First-principles data

HSE06-D3(BJ)//r²SCAN+rVV10 gives the reaction Al(hfac)2* + F* + Hhfac(g) → Al(hfac)3* + HF(g) at a top Al atom (originally bonded to 6 F) on α-AlF3(01-12) at its sixfold site (1.92 nm² cell) (remark: not checked against measurements; a state may be metastable) an energy of reaction for ligand uptake of 1.43 eV.